Formula  System  Method  Remark  Result
Si(001) 2×1 surface without co-adsorbates  reaction SiH2Cl* → SiH2* + Cl* (decomposition of an adsorbed fragment; the group's Cl moves to a surface Si atom that is three or more bonds from its site, and its Si atom bonds to a surface Si atom that is two bonds from its site) at the two atoms of one dimer (Si-SiH2Cl and Si-Cl), 2.36 nm² simulation cell  transition-state theory on r2SCAN+rVV10  this method missed its lab check on barriers; a state with two lone dangling bonds may have a lower, spin-polarized form  log10 of the rate constant in s⁻¹ at 400 °C 7.2; log10 of the rate constant in s⁻¹ at 600 °C 8.3; log10 of the rate constant in s⁻¹ at 800 °C 8.9; log10 of the rate constant in s⁻¹ at 1000 °C 9.4
otherwise H-passivated Si(110) surface  reaction SiH2CH3* + H* → SiH2* + CH4(g) (elimination from an adsorbed fragment; the group's CH3 leaves with the other site's H) at two bonded surface atoms (Ge-SiH2CH3 and Ge-H), computational cell spanning 1.25 nm^2  transition-state theory on RPBE//r2SCAN+rVV10  not checked against measurements  log10 of the rate constant of crossing the barrier in s⁻¹ (from the start of the path, 400 °C) -4.3; log10 of the rate constant of crossing the barrier in s⁻¹ (from the start of the path, 600 °C) -0.2; log10 of the rate constant of crossing the barrier in s⁻¹ (from the start of the path, 800 °C) 2.3; log10 of the rate constant of crossing the barrier in s⁻¹ (from the start of the path, 1000 °C) 4.1
amorphous SiO2 surface with an OH density of 4.1 nm⁻²  etch step (*O)3Si(OH) + HF(g) + H2O(g) → (*O)2SiF(OH) + *OH + H2O(g) (HF breaking the Si-O back bond, with H2O as the proton's relay), starting geometry around one Si atom: Si-O bonds of 1.59, 1.61, 1.64 and 1.65 Å, in a cell of 1.45 nm²  transition-state theory on ωB97M-V//r2SCAN+rVV10 with a CCSD(T) cluster correction  r2SCAN+rVV10 missed its lab check on barriers; one patch of a glass that a learned potential made; one site of one small amorphous model; the surface is metastable, as it has a lower form  log10 of the kinetic constant in s⁻¹ for the adsorbed molecule passing over the barrier at 25 °C -5.9; log10 of the kinetic constant in s⁻¹ for the adsorbed molecule passing over the barrier at 250 °C 1.4; log10 of the kinetic constant in s⁻¹ for the adsorbed molecule passing over the barrier at 600 °C 5.2